Computed values

AsBaCu [#187] by PBEsol → volume 24 Å³/atom
S₂TiV [#162] by r2SCAN → density of states within about 0.4 eV of the Fermi level 0.733 states/eV per atom
CaCu6As2 [P4/mmm], neutral As vacancy, 36-atom cell by HSE06 → density of states within about 0.4 eV of the Fermi level 0.219 states/eV per atom
Ag₂BeGeS₄ [#82], In(Ge) defect, substituted fraction x = 1/4 by PBEsol → substitution energy 0.4 eV